First-principles data

compound  space group  system  functional  remark  result
beta-CuCNS  R3m  -1.6% uniaxial strain along [11-20]  r2SCAN  -  directional harmonic mean hole mass ⟨1/mh*⟩⁻¹ 0.704 mₑ; E_strain 0.599 meV/atom; σ_uniaxial (tensile > 0) -0.595 GPa
tetragonal CaPb₂S₃  #139  -  PBEsol  -  directional harmonic mean hole mass ⟨1/mh*⟩⁻¹ 0.178 mₑ; Hill shear modulus 33.05 GPa; Hill-averaged Young's modulus 83.80 GPa; elastic stiffness c11 104.9 GPa; elastic stiffness c12 57.75 GPa
tetragonal ordered In₀.₅Ga₀.₃₇₅Al₀.₁₂₅P  #115  -  PBEsol  -  directional harmonic mean hole mass ⟨1/mh*⟩⁻¹ 0.186 mₑ; optical transition energy (median) 4.192 eV
orthorhombic Ge₂H₆O₂S  #63  -2.25% uniaxial deformation along [010], cell otherwise fixed  MS0  doubtful  directional harmonic mean hole mass ⟨1/mh*⟩⁻¹ 1.578 mₑ
HfNF  R-3m  -  TASK  -  directional harmonic mean hole mass ⟨1/mh*⟩⁻¹ 1.320 mₑ
monoclinic BiSbSe₃  #11  -  r2SCAN  doubtful  directional harmonic mean hole mass ⟨1/mh*⟩⁻¹ 0.433 mₑ
CdI2-type NiO₂  -  [11-20]–[1-100] shear strain: +3.38%  LDA  doubtful  directional harmonic mean hole mass ⟨1/mh*⟩⁻¹ 2.627 mₑ
rhombohedral Ca₃Nb₂O₈  #166  -  MS2  doubtful  directional harmonic mean hole mass ⟨1/mh*⟩⁻¹ 2.518 mₑ
orthorhombic In₅As₃S₃  #25  -  PBEsol+D3(BJ)  doubtful: the gap is so narrow that the bands may be inverted  directional harmonic mean hole mass ⟨1/mh*⟩⁻¹ 0.094 mₑ
KTaO3  Fd-3m  -  PBEsol  -  directional harmonic mean hole mass ⟨1/mh*⟩⁻¹ 1.306 mₑ
orthorhombic MgAl₂Te₄  #40  -  LDA  -  directional harmonic mean hole mass ⟨1/mh*⟩⁻¹ 0.615 mₑ
rhombohedral ScBiS₃  #161  -  r2SCAN+rVV10  -  directional harmonic mean hole mass ⟨1/mh*⟩⁻¹ 0.982 mₑ
orthorhombic Al₃N₂As  #36  under biaxial strain of +1.5% in the (001) plane  TM  -  directional harmonic mean hole mass ⟨1/mh*⟩⁻¹ 0.990 mₑ; E_strain 5.531 meV/atom; average in-plane stress (tensile positive) 4.419 GPa
In2Ge2O7  Fd-3m  -0.75% biaxial strain in the (111) plane  r2SCAN  -  directional harmonic mean hole mass ⟨1/mh*⟩⁻¹ 1.874 mₑ; E_strain 1.410 meV/atom; average in-plane stress (tensile positive) -2.506 GPa
trigonal RbLiGeF₆  #149  -  PBEsol  doubtful  directional harmonic mean hole mass ⟨1/mh*⟩⁻¹ 7.823 mₑ
triclinic ScSeCl₇  #1  same cell size and shape as AlSeCl₇  rev-vdW-DF2  doubtful  directional harmonic mean hole mass ⟨1/mh*⟩⁻¹ 6.968 mₑ
elpasolite Cs₂NaScCl₆  -  -  PBEsol  doubtful  directional harmonic mean hole mass ⟨1/mh*⟩⁻¹ 1.675 mₑ
urea phase IV (CH₄N₂O)  -  pressure: 1 GPa  LDA  -  directional harmonic mean hole mass ⟨1/mh*⟩⁻¹ 2.579 mₑ
InSnCrCl6  P3  -  rVV10  doubtful  directional harmonic mean hole mass ⟨1/mh*⟩⁻¹ 2.619 mₑ
monoclinic Mg₂BeCd₂HgTe₆  #6  -  SCAN  -  directional harmonic mean hole mass ⟨1/mh*⟩⁻¹ 0.262 mₑ
cubic CsVCl₆  #216  -  PBEsol  doubtful  directional harmonic mean hole mass ⟨1/mh*⟩⁻¹ 2.102 mₑ
rhombohedral Li₇TaO₆  #146  -  r2SCAN-L  -  directional harmonic mean hole mass ⟨1/mh*⟩⁻¹ 1.261 mₑ
rhombohedral Zn₃Al₂Se₆  #146  -  PBEsol  -  directional harmonic mean hole mass ⟨1/mh*⟩⁻¹ 0.803 mₑ
trigonal ordered In₀.₁₂₅Ga₀.₃₇₅Al₀.₅N  #156  +2.25% uniaxial deformation along [0001], cell otherwise fixed  PBEsol  -  directional harmonic mean hole mass ⟨1/mh*⟩⁻¹ 0.728 mₑ; E_strain 6.426 meV/atom; σ_uniaxial (tensile > 0) 8.139 GPa
Sn2HfF8  C2/m  -  rev-vdW-DF2  -  directional harmonic mean hole mass ⟨1/mh*⟩⁻¹ 1.134 mₑ
orthorhombic Au₂GeSe₃  #36  under biaxial strain of +1.5% in the (100) plane  mTASK  -  directional harmonic mean hole mass ⟨1/mh*⟩⁻¹ 0.844 mₑ
trigonal Cd₃Zn₃Se₅Te  #156  under biaxial strain of +0.8% in the (0001) plane  WC  -  directional harmonic mean hole mass ⟨1/mh*⟩⁻¹ 0.241 mₑ
orthorhombic Na₂CdGeSe₂Te₂  #42  -  r2SCAN  doubtful  directional harmonic mean hole mass ⟨1/mh*⟩⁻¹ 0.760 mₑ
monoclinic C₁₀H₆O₆  #15  pressure: 6 GPa  r2SCAN+rVV10  -  directional harmonic mean hole mass ⟨1/mh*⟩⁻¹ 1.431 mₑ
tetragonal Ba₂SrSn₃O₉  #123  -  PBEsol  doubtful  directional harmonic mean hole mass ⟨1/mh*⟩⁻¹ 1.090 mₑ
monoclinic CsAlS₂  #15  -2.25% uniaxial deformation along [010], cell otherwise fixed  PBEsol  -  directional harmonic mean hole mass ⟨1/mh*⟩⁻¹ 1.849 mₑ; E_strain 1.368 meV/atom; σ_uniaxial (tensile > 0) -0.602 GPa
tetragonal LaGeO₂Br  #107  -  PBEsol  -  directional harmonic mean hole mass ⟨1/mh*⟩⁻¹ 1.250 mₑ